DFT results

[r2SCAN ΔSCF] fluorite CaF2, F self-interstitial, charge -1, atom: Ca with 9 F at 2.34 to 2.59 Å, 2.6 Å from the defect (remark: such values missed their lab check, which had only other elements): Ca 2p binding energy shift with respect to the pristine bulk = -0.44 eV, Ca 2p initial-state CLS vs. defect-free bulk = -0.39 eV, screening contribution to the Ca 2p binding-energy shift with respect to the pristine crystal = -0.05 eV